Computed values

loss of one H atom from adsorbed Ir(C$_{2}$H$_{5}$)(CO)$_{3}$ to the Ir(111) surface, leaving Ir(C$_{2}$H$_{4}$)(CO)$_{3}$* and H* | optB88-vdW//rev-vdW-DF2 (remark: this method puts whole depositions too far uphill; a ligand is bound by another atom than usual) | reaction energy at infinite separation of the adsorbed species -0.32 eV
4H-SiC(0001):H (one Si–H bond per topmost Si), reaction Mo(CO)6 → Mo(CO)5* + CO, surface cell area 0.98 nm² | optB88-vdW//r2SCAN+rVV10 (remark: not checked against measurements; on the hexagonally stacked one of this polytype's two terraces) | ΔE$_{rxn}$ (separated reactants → adsorbed products) 0.58 eV | ΔE, separated reactants → separated products 0.79 eV | energy required to desorb the gaseous product 0.21 eV
clean Mo(110), reaction Mo(C6H6)2 → C12H11Mo* + H* (by C-H scission) at a full inhibitor layer of bis(dimethylamino)dimethylsilane (bound by SiMe2(NMe2)2 → SiC6H17N2* + ½ H2; 2.0 per nm²), surface cell area 1.54 nm² | rev-vdW-DF2//r2SCAN+rVV10 (remark: not checked against measurements; a structure isn't fully relaxed; the inhibitors move aside, over an unknown barrier) | ΔE$_{rxn}$ (separated reactants → adsorbed products) 0.72 eV
loss of one H atom from adsorbed CH$_{3}$C(C)C(CH)CH$_{3}$ to the Ru(0001) surface, leaving CH$_{3}$C(C)C(C)CH$_{3}$* and H* | rev-vdW-DF2 (remark: not checked against measurements) | reaction energy at infinite separation of the adsorbed species -0.27 eV